{"formula": "bare α-Al2O3(0001)", "case": "Si atom (in C4H12NSi; bonded to 2 H and N, and to O of the surface) of reacted SiH3(NEt2) (split into C4H12NSi (on Al and O) and H (on Al)), coverage 0.73 per nm²", "xc": "HSE06 ΔSCF on r2SCAN+rVV10 geometries", "remark": "not checked against measurements; other products may be lower", "core-level Si 2p3/2 binding-energy shift (relative to Si bonded to 3 H and N in gaseous SiH3(NEt2)) [eV]": 0.45}
{"formula": "(110) face of bare molybdenum", "case": "ordered monolayer of the amine C4H11N (R-NH2 → RNH2*, R = butyl)", "xc": "r2SCAN+rVV10 on rev-vdW-DF2 geometries", "remark": "this kind of calculation missed its lab check", "most favourable monolayer density in terms of energy per molecule (of 3.58, 4.09 and 4.77) [molecules/nm²]": 3.58}
{"formula": "a single Cu adatom on one layer of pseudomorphic Ag on W(110)", "xc": "transition-state theory on RPBE with r2SCAN+rVV10's prefactor", "remark": "not checked against measurements; the clean slab's structure differs between functionals; the added element's arrangement is assumed; the prefactor is assumed, and may be tenfold off", "atomic exchange rate per path, adatom with surface atom, at 25 °C [s⁻¹]": 5200, "atomic exchange rate per path, adatom with surface atom, at 100 °C [s⁻¹]": 280000, "atomic exchange rate per path, adatom with surface atom, at 250 °C [s⁻¹]": 2.7e+07, "atomic exchange rate per path, adatom with surface atom, at 400 °C [s⁻¹]": 3.3e+08}
{"formula": "near-interface V_N, Si3N4 on the polar faces of Al0.25Ga0.75N", "case": "amorphous Si3N4 on Al0.25Ga0.75N(000-1) (N face), interface no. 2, 1.8 Å from the interface into the Si3N4, site with 3 Si nearest neighbours", "xc": "HSE06", "remark": "one site in one model; a metastable level; the carrier is trapped on other atoms nearby; this method missed its lab check", "vertical charge transition level above the Al0.25Ga0.75N VBM (charge 0 → -1) [eV]": 2.79, "relaxation energy after the vertical transition from charge 0 to -1 [eV]": 0.99, "vertical charge transition level above the Al0.25Ga0.75N VBM (charge -1 → 0) [eV]": 1.07, "relaxation energy after the vertical transition from charge -1 to 0 [eV]": 0.72, "ΔQ (0/-1) [amu^½ Å]": 1.7}
{"formula": "amorphous InGaZnO4 (cooled at 3 K/ps)", "case": "O atom (bonded to 2 In, 1 Ga and 1 Zn; 3.19 Å from the defect) at interstitial H (charge -1; as a hydroxyl; nearest metals In at 2.3 Å, Ga at 2.5 Å, In at 2.5 Å, Ga at 2.8 Å and Zn at 3.0 Å)", "xc": "r2SCAN", "remark": "not checked against measurements; a learned potential made the glass; metals trap two of the electrons, and in HSE06 such forms are almost never as stable as charge +1; without the cell's charged background, about 0.2 eV higher per unit of positive charge; with the core hole its sign may differ", "initial-state O 1s binding energy relative to the average for oxygen in the defect-free film [eV]": -0.05, "initial-state ΔBE(O 1s) vs. the same atom without the defect [eV]": 0.12}
{"formula": "monoclinic HfO2 (P21/c) alloyed with Ge at 18.8% of the metal sites", "case": "zero pressure, one Hf26Ge6O64 SQS", "xc": "r2SCAN+rVV10", "remark": "the monoclinic phase is strongly distorted", "mean net Bader charge of Ge [e]": 2.52, "mean net Bader charge of Hf [e]": 2.72, "mean net Bader charge of O [e]": -1.34}
{"formula": "amorphous phase of In-Ga-Zn-O with 1:4:1 cation stoichiometry", "case": "Zn atom (bonded to 4 O; 3.91 Å from the defect) at an O vacancy (charge 0; the missing O was bonded to 3 Ga; nearest metals Ga at 1.5 Å, Ga at 1.7 Å, Ga at 2.3 Å, Ga at 3.1 Å and Zn at 3.1 Å)", "xc": "r2SCAN", "remark": "such values missed their lab check; a learned potential made the glass", "⁶⁷Zn NMR quadrupolar coupling parameter C_Q [MHz]": 45.3, "electric field gradient asymmetry parameter": 0.18}
{"formula": "amorphous Ta2O5 surface carrying 4.7 × 10¹⁴ OH/cm²", "case": "band of the Ta-O stretch of OH bonded to Ta (the higher in wavenumber of 2 such; 3 modes per cell), 1.3 nm² supercell", "xc": "rev-vdW-DF2", "remark": "such values missed their lab check in r2SCAN+rVV10; one small patch, and a learned potential made the glass", "mean harmonic wavenumber weighted by IR intensity [cm⁻¹]": 685}
{"formula": "SiC", "sg": "F-43m", "case": "glide on (111) with slip vector 1/2[1-10], shuffle plane, n-type with a carrier density of 10×10²⁰ cm⁻³", "xc": "r2SCAN", "remark": "not checked against measurements", "γ_usf with in-plane atomic positions held fixed and relaxation along the plane normal [mJ/m²]": 4072, "normalized displacement at the GSFE curve maximum, with atoms relaxed only normal to the fault plane": 0.5, "τ_max (relaxed only along the normal) [GPa]": 42.02}
{"formula": "Mo3Al", "sg": "Pm-3n", "case": "isolated 0.93 nm thick (100) slab, thickness: 7 atomic layers, termination: Al/Mo on each face, T = 300 K, J ∥ more conductive in-plane <100> axis", "xc": "PBEsol + non-self-consistent spin-orbit coupling on rescaled r2SCAN geometries", "remark": "not checked against measurements", "ballistic conductance per width G/W at -0.2 eV relative to the Fermi level [G₀/nm]": 7.69, "ballistic conductance per width G/W at -0.1 eV relative to the Fermi level [G₀/nm]": 7.72, "ballistic conductance per width G/W at +0.1 eV relative to the Fermi level [G₀/nm]": 6.66, "ballistic conductance per width G/W at +0.2 eV relative to the Fermi level [G₀/nm]": 7.26}
{"formula": "amorphous Al2SiO5", "case": "reaction Si-O + HF → Si-F + H-O of one molecule with one Si-O bond, at one 1.64 Å bond picked as typical, with the attacked Si bonded to 4 O, and the leaving O to 1 Si and 1 Al at an angle of 129° to the bond", "xc": "r2SCAN+rVV10", "remark": "this method missed its lab check on reaction energies; a learned potential made the glass; the search is unsure in glasses with a metal; the molecule splits at another bond first", "ΔE_rxn (vs. free molecule + empty glass, negative = favourable) [eV]": 0.11}
{"formula": "amorphous In-Ga-O with In:Ga = 1:1", "case": "In atom (bonded to 6 O; 2.70 Å from the defect) at interstitial H (charge -1; as a hydroxyl; nearest metals Ga at 2.4 Å, Ga at 2.5 Å, In at 2.7 Å, In at 2.7 Å and Ga at 2.7 Å)", "xc": "HSE06 on r2SCAN geometries", "remark": "such values missed their lab check, which had only other elements; a learned potential made the glass; metals trap two of the electrons, and in HSE06 such forms are almost never as stable as charge +1; includes a lasting rearrangement of the glass", "¹¹⁵In nuclear quadrupole coupling constant (C_Q) [MHz]": -385}